{"formula": "an extra F atom in amorphous Ta50Si20N30", "case": "mean over cells, without zero-point energy", "xc": "DFT (r2SCAN)", "remark": "not checked against measurements; for H in metallic glasses such barriers are mostly above the measured ones; a learned potential made the glass", "activation energy for permeation per atom relative to F2 gas [eV]": -0.92}